DFT results

r2SCAN meta-GGA run on LiNaSe2Zn (P3m1, trigonal) finished: atomic volume = 20.9 Å3/atom
r2SCAN+rVV10 run on wolframite-type InO4V finished: mass per unit volume = 5.85 g/cm3, energy above the lowest-energy combination of other phases = 29 meV per atom, energy of cohesion = 5.45 eV per atom [expt.: InO4V (phase not stated): density = 4.61 g/cm³ (crystalline phase)]
r2SCANh run on O10Sr5Ta2 (P21, monoclinic) finished: electronic dielectric constant = 3.45, minimum optical phonon frequency at q = 0 = 29 cm-1, highest zone-centre phonon wavenumber with the longitudinal-optical (LO) correction = 815 cm-1
r2SCANh run on Ba2Ge3O8 (C2/m, monoclinic) finished: electronic dielectric constant = 3.46, minimum optical phonon frequency at q = 0 = -86 cm-1, highest zone-centre phonon wavenumber with the longitudinal-optical (LO) correction = 749 cm-1
r2SCAN meta-GGA run on Ba5Bi2O2 (P4/mmm, tetragonal) finished: r2SCAN electronic dielectric constant = 8.31
r2SCAN's bands fitted to HSE06's (with spin-orbit coupling) run on SrPb2SnTe4 (R-3m), temperature: 900, bands: hse06, carriers: holes, doping: 19 finished: Eg used (HSE06+SOC) = 0.59 eV
Boltzmann equation in the hybrid HSE06 run on AlLuO3 perovskite finished: off-diagonal fraction κOD/κL at 300 K from phonon Boltzmann transport at the HSE06 level = 4.92 %, highest-to-lowest directional ratio of lattice thermal conductivity κl at 300 K obtained by solving the BTE with HSE06 = 1.13, lattice thermal conductivity along the least conductive direction at 300 K (BTE, HSE06) = 9.79 W/(m·K), mode-averaged phonon linewidth normalized by frequency at 300 K with the HSE06 hybrid functional = 1.5 %, direction-averaged lattice thermal conductivity κ_lat at 300 K from the HSE06 phonon BTE = 10.61 W/(m·K) [expt.: thermal conductivity = 11 W/(m K) (perovskite, 298 K, undoped, average of literature values)]
r2SCAN+U run on Fe3O8 (R-3, rhombohedral) finished: mass per unit volume = 4.13 g/cm3, energy above the lowest-energy combination of other phases = 256 meV per atom
HSE06 hybrid DFT run on CaMgO2 (P-4m2, tetragonal) finished: atomic volume = 14.6 Å3/atom
r2SCAN, with independent particles run on CoGa4 (R-3m, rhombohedral) finished: thin-film extinction coefficient (k) at λ = 193 nm = 2.09, real part of the film's complex refractive index at 193 nm = 0.94
r2SCAN meta-GGA run on CPtZr3 (Cmcm, orthorhombic) finished: G-modulus = 80 GPa, modulus of elasticity in tension = 207 GPa
r2SCAN meta-GGA run on CO2Zr6 (P-31m, trigonal) finished: incompressibility = 166 GPa